compound & space group & case & functional & volume [A^3/atom] \\
\hline
Cd2SSe & P4/mmm & +0.8% uniaxial strain along [001] & MACE-MPA-0 (machine-learned potential) & 22.4 \\
CdHgZn$_{2}$S$_{4}$ & Cm & -2.4% (010) biaxial strain & PET-OMat-S+D3(BJ) (machine-learned potential) & 21.9 \\